Computed values

Task: estimate the DFT-r2SCAN result for a (110) slab of TiMoSb<sub>3</sub> (No. 116).
Answer: γ<sub>surf</sub> 1.03 J m⁻²